PET-OMat-S (machine-learned potential) gives the monoclinic Ge2SbTe4(110) surface (C2/m) (11.6 Å film) a surface energy γ of 0.12 J/m2.
LDA predicts that the tetragonal WIr8(001) surface (I4/mmm) (3.8 Å film) (remark: doubtful: it includes the strain energy of another functional's geometry) has a surface energy γ of 4.04 J/m2.
HSE06+D3(BJ) predicts that a neutral W vacancy (next to 2 S and 4 Se) in TaW3S5Se3 (Pm) (24-atom cell, from the pure elements) (remark: doubtful: it includes the strain energy of another functional's geometry) has a ΔEf of 4.44 eV.
MS0 predicts that orthorhombic AgHg2GaSe4 (Ama2) (remark: doubtful: it includes the strain energy of another functional's geometry) has a ΔEf of -0.32 eV/atom.
r2SCAN predicts that orthorhombic Ni3Sn2Sb (Cmcm) has a lattice parameter a of 11.82 Å, a unit-cell edge length b of 6.828 Å, a c of 5.050 Å, a ρ of 8.722 g/cc, a mean nearest-neighbour distance of 2.559 Å and a smallest interatomic separation of 2.525 Å.
r2SCAN predicts that orthorhombic LaZn2GeN (Cmcm) has a lattice parameter a of 3.877 Å, a unit-cell edge length b of 12.01 Å, a c of 7.242 Å, a ρ of 7.021 g/cc, a mean nearest-neighbour distance of 2.242 Å and an average bond length from N to its 2 closest atoms of 1.995 Å.
PBEsol predicts that cadmium replacing zinc (next to 3 Pt and 5 Zn) in triclinic Ca3Pt4Zn7 (P-1) (1 in 14) has a DOS near EF (about ±0.4 eV) of 0.381 states/eV per atom.
HSE06 predicts that the tetragonal CsTl2NbTe4(100) surface (I-42m) (12.3 Å film) has a CBM depth below vacuum of 3.73 eV.
r²SCAN0 gives a neutral missing selenium atom (next to 2 Cd and 2 Mg) in triclinic MgCd4S3Se2 (P1) (30-atom cell) a calculated maximum bandgap in the neighbourhood of the Fermi energy of 2.797 eV and a calculated E_LUMO − E_HOMO of 2.797 eV.
r²SCAN+D3(BJ) gives oxygen replacing boron (6-fold site) in hexagonal ZrIr3B4 (P6_3/m) (1 in 16) a DOS near EF (about ±0.4 eV) of 0.217 states/eV per atom.
PBEsol gives V4Ru4Ni5 (I4/m) a minimum optical phonon frequency ω_min at the Γ point (imaginary modes negative) of 84.63 cm^-1.
PBEsol+DMFT predicts that tetragonal RuCu4Au4 (I4/mmm) has a largest screened d-shell local moment in the paramagnetic phase of 0.653 Bohr magnetons, a maximum instantaneous local moment of a d shell of 1.592 Bohr magnetons and a quasiparticle mass renormalization of 1.359.